Calculated properties

DFT-r2SCAN gives LaFe2B2 in I4/mmm a unscreened plasma energy of free electrons of 2.78 eV, a least unscreened plasma energy over polarisations of 2.46 eV, a lowest plasmon of 13.59 eV, a sunlight absorbed by an opaque piece of 49 %, a daylight through a 10 nm film of 29 % and a width of hyperbolic range of 0.00 eV. r2SCAN+rVV10 predicts that RbMgNpTe3 in Cmcm has a net magnetic moment of 0.67 μB per atom. r2SCAN+rVV10 gives BaIn2SnBr6 in R3 a nearest neighbours (Sn–Br) of 2.87 Å, a nearest neighbours (In–Br) of 3.08 Å and a nearest neighbours (Ba–Br) of 3.22 Å. DFT-r2SCAN predicts that NaNb13O33 in C2/m has a nearest neighbours (Nb–O) of 1.76 Å and a nearest neighbours (Na–O) of 2.55 Å. DFT-r2SCAN predicts that RbLi6IrO6 in R-3m has a largest spin moment within a sphere of 0.89 μB. DFT-r2SCAN gives CaNi5Sn3 in Cmcm a colour CIELAB (L*) of 76, a colour CIELAB (a*) of 2, a colour CIELAB (b*) of 7 and a colour CIELAB (C*) of 7. DFT-r2SCAN predicts that Ta4Mo in I4/m has an interband ε2 (3 eV) of 19 and an interband ε2 (5 eV) of 16. DFT-r2SCAN predicts that Sr2MgGa4Ge3 in P-4m2 has a plasma frequency of 3.73 eV, a rms Fermi velocity of 5.36 ×10⁵ m/s, a resistivity times mean free path of 20.9 ×10⁻¹⁶ Ω m², a lowest plasma frequency of 3.21 eV, a highest plasma frequency of 3.96 eV and a resistivity times mean free path along best axis of 19.7 ×10⁻¹⁶ Ω m². r2SCAN+rVV10 shifted to the HSE06 gap gives C12H20CuN10O6 in P-1 a refractive index at 589 nm (at 47° from a) of 1.48, a refractive index at 589 nm (at 23° from b) of 1.81 and a refractive index at 589 nm (at 50° from c) of 1.84. r2SCAN+rVV10 predicts that aluminum monotelluride (AlTe) in P6_3/mmc has an electron mass (in the ab plane) of 0.40 m_e and an electron mass (along c) of 0.56 m_e. DFT-r2SCAN predicts that MnRuRhZn in F-43m has an electrons per atom (filled shells, Zn 3d) of 9.9 and a band centre from the Fermi level (filled shells, Zn 3d) of -6.87 eV. r2SCAN+U predicts that K2PuI4Br2 in C2/m has a mean Bader charge (K) of 0.88 e, a mean Bader charge (Pu) of 1.94 e, a mean Bader charge (I) of -0.60 e and a mean Bader charge (Br) of -0.65 e.